Formula & Theory & Remark & N–H bond distance in the adsorbate [Å] \\
\hline
CH$_2$C(CH)NH* on Al/Cu-terminated θ-CuAl$_2$(101) & rev-vdW-DF2 & a pose that displaces a surface atom is lower & 1.02 \\